MgPdPt6 [Fm-3m], Al at the Mg position (Al_Mg), sublattice concentration 1/4
functional: r²SCAN+SOC
ΔE_sub: -0.13 eV

Mo13Ti3 [Amm2], vanadium at the Mo position (site 6 of 7), sublattice concentration 1/26
functional: hybrid DFT (HSE06)
ΔE_sub: -0.01 eV

La6IrP2Se3 [P-1], Te substituting for Se (site 2 of 2), 1 in 9
functional: DFT (PBEsol)
ΔE_sub: 0.98 eV

orthorhombic O3PbZr, Sb at the Pb position (Sb_Pb) (8-fold site), sublattice concentration 1/8
functional: DFT (PBEsol)
ΔE_sub: 1.81 eV

C15 TiCo2 [Fd-3m], Ba substituting for Ti, 1 in 8
functional: hybrid DFT (HSE06)
ΔE_sub: 3.67 eV

In2O5Si [P-1], Pb at the In position (Pb_In) (site 4 of 4), sublattice concentration 1/8
functional: DFT (r2SCAN)
ΔE_sub: 2.92 eV

BBaIr2P [I4mm], Al at the B position (Al_B), sublattice concentration 1/5
functional: hybrid DFT (HSE06)
ΔE_sub: -0.40 eV

As3Sc4Te [Cmmm], I at the Te position (I_Te), sublattice concentration 1/4
functional: rev-vdW-DF2
remark: doubtful: it includes the strain energy of another functional's geometry
ΔE_sub: 0.70 eV

AgCu2GaS4 [I-42m], As substituting for S, 1 in 16
functional: MACE-MPA-0 (machine-learned potential)
ΔE_sub: 1.08 eV

BaGe2Mg2 [I4/mmm], Pb at the Mg position (Pb_Mg), sublattice concentration 1/10
functional: PET-OMat-S (machine-learned potential)
ΔE_sub: 0.94 eV

cubic perovskite FeO3Sr [Pm-3m], B at the O position (B_O), sublattice concentration 1/24
functional: hybrid DFT (HSE06)
remark: doubtful: it includes the strain energy of another functional's geometry
ΔE_sub: -5.24 eV

rock salt MgSe [Fm-3m], Sn at the Se position (Sn_Se), sublattice concentration 1/27
functional: AM05
remark: doubtful: it includes the strain energy of another functional's geometry
ΔE_sub: 4.56 eV

CrInO2 [R-3m], Tl at the In position (Tl_In), sublattice concentration 1/7
functional: rMS-RPBEl
remark: doubtful: it includes the strain energy of another functional's geometry
ΔE_sub: 0.85 eV

AgBiZn [C2/m], Cu at the Zn position (Cu_Zn), sublattice concentration 1/8
functional: DFT (r2SCAN)
ΔE_sub: 0.16 eV

Y4AsSe3 [Pm-3m], Cl substituting for Se, 1 in 12
functional: r²SCAN+SOC
remark: doubtful: it includes the strain energy of another functional's geometry
ΔE_sub: 1.38 eV

CdZn3Te4 [R3m], Ga substituting for Cd, 1 in 4
functional: SevenNet-l3i5+D3(BJ) (machine-learned potential)
ΔE_sub: -0.07 eV

Mo2Se2Te4W [P-6m2], P at the Te position (P_Te) (site 2 of 2), sublattice concentration 1/16
functional: rVV10
ΔE_sub: 0.32 eV

Mg5VO6 [C2/m], S substituting for O (site 2 of 2), 1 in 18
functional: DFT (PBEsol)
remark: doubtful: two programs disagree under PBEsol
ΔE_sub: 4.66 eV

WSnO4 [P213], In substituting for Sn, 1 in 4
functional: rSCAN
remark: doubtful: it includes the strain energy of another functional's geometry
ΔE_sub: 0.76 eV

C3HfTi5 [C2/m], Sc at the Hf position (Sc_Hf), sublattice concentration 1/4
functional: r²SCAN+SOC
remark: doubtful: it includes the strain energy of another functional's geometry
ΔE_sub: 0.46 eV

stannite Cu2HgSe4Sn, Zn at the Cu position (Zn_Cu), sublattice concentration 1/8
functional: SOGGA
remark: doubtful: it includes the strain energy of another functional's geometry
ΔE_sub: -0.30 eV

C5OZr6 [C2/m], B at the C position (B_C) (site 1 of 3), sublattice concentration 1/20
functional: PET-OMAD-S (machine-learned potential)
ΔE_sub: 1.16 eV

InKS [Cmcm], As at the S position (As_S), sublattice concentration 1/12
functional: DFT (PBEsol)
remark: doubtful
ΔE_sub: 1.99 eV

anti-CdI2-type OTi2, Re at the Ti position (Re_Ti), sublattice concentration 1/18
functional: WC
remark: doubtful: it includes the strain energy of another functional's geometry
ΔE_sub: 2.87 eV

rutile O2Ru, Ca at the Ru position (Ca_Ru), sublattice concentration 1/8
functional: DFT (r2SCAN)
ΔE_sub: -3.00 eV

CaCu3Se3 [R-3], Mg substituting for Ca, 1 in 4
functional: DFT (PBEsol)
ΔE_sub: 1.79 eV

CdSeTeZn [Pmn2_1], In at the Zn position (In_Zn), sublattice concentration 1/8
functional: r²SCAN+D3(BJ)-ATM
ΔE_sub: 1.12 eV

hexagonal GaP, Ir at the Ga position (Ir_Ga), sublattice concentration 1/18
functional: DFT (PBEsol)
ΔE_sub: 1.78 eV

B4MoTi [P6/mmm], C at the B position (C_B), sublattice concentration 1/16
functional: MS-PBEl
remark: doubtful: it includes the strain energy of another functional's geometry
ΔE_sub: 2.19 eV

FeCo2Ga [Fm-3m], Ti substituting for Ga, 1 in 8
functional: r²SCAN+rVV10
remark: doubtful
ΔE_sub: -0.34 eV

InSb-IV [Cmcm], S at the Sb position (S_Sb) (6-fold site), sublattice concentration 1/12
functional: DFT (r2SCAN)
ΔE_sub: -0.92 eV

RuSn2 [I4/mcm], Pb at the Ru position (Pb_Ru), sublattice concentration 1/8
functional: DFT (r2SCAN)
ΔE_sub: 1.70 eV